First-principles data

compound & symmetry & case & theory & result & experimental value \\
\hline
BaGe2S5 & Fd-3m & - & DFT-r2SCAN & crystallographic density D$_x$ 3.44 g/cm^3; atomization energy per atom 4.07 eV atom⁻¹ & density 3.48 g/cm³ (cubic) \\
FeOF & P31m & - & r2SCAN+U & E$_f$ -2.1 eV atom⁻¹ & - \\
silver niobate & R-3 & - & DFT-r2SCAN & net spin moment 0.0 Bohr magnetons per atom & - \\
Sr3CdPb2 & P-3m1 & - & DFT-r2SCAN & crystallographic density D$_x$ 6.48 g/cm^3; decomposition energy ΔE$_d$ (compound minus competing phases) 46 meV/atom; atomization energy per atom 2.61 eV atom⁻¹; electronic density of states at the Fermi level N(E$_F$) 0.51 per eV per atom & - \\
Fe4 La8 Mn3 O24 & R-3 & - & r2SCAN+U & computed band-gap energy 1.0 eV & - \\
Fe1 O6 W2 & P4$_2$/mnm & - & DFT-r2SCAN & atomic volume 11 Å3/atom & - \\
Al2 Be2 O5 & C2/m & - & r2SCAN0 & atomic volume 8 Å3/atom & - \\
B5 Mn3 W2 & Amm2 & - & DFT-r2SCAN & largest site-resolved magnetic moment 2.58 μB; saturation magnetic polarisation J$_s$ 0.28 T; absolute DOS spin polarization at E$_F$ 17 %; energy gain of the FM state over the most stable alternative spin configuration -28 meV per magnetic atom & - \\
Er2 Mg3 & I4/mmm & non-spin-polarized & DFT-PBE & crystallographic density D$_x$ 5.20 g/cm^3; electronic density of states at the Fermi level N(E$_F$) 0.47 per eV per atom & - \\
RbScOsO6 & P312 & - & DFT-r2SCAN & E$_f$ -1.9 eV atom⁻¹ & - \\
Ge1 Nb1 Sc1 & P4/nmm & - & DFT-r2SCAN & E$_f$ -0.7 eV atom⁻¹ & - \\
Cl6 Pd1 Re1 & P-31c & - & r2SCAN+rVV10 & largest site-resolved magnetic moment 1.75 μB; saturation magnetic polarisation J$_s$ 0.00 T & - \\
Si2IBr4 & P-1 & - & r2SCAN+D3 & crystallographic density D$_x$ 3.34 g/cm^3 & - \\
silver bismuth telluride & P2/m & - & r2SCAN+rVV10 & computed band-gap energy 0.6 eV & AgBiTe2 (rocksalt (B1), Fm-3m): band gap 0.3 eV \\
As1 Ca1 K1 & P-6m2 & - & HSEsol & net spin moment 0.0 Bohr magnetons per atom & - \\
K3Mn2OsH9 & P63/mmc & - & r2SCAN+rVV10 & crystallographic density D$_x$ 4.06 g/cm^3; decomposition energy ΔE$_d$ (compound minus competing phases) 129 meV/atom; atomization energy per atom 2.77 eV atom⁻¹ & - \\